{"formula": "hafnium tin oxide (Hf2SnO)", "sg": "Cc, #9", "xc": "HSE06", "calculated band gap [eV]": 0.00}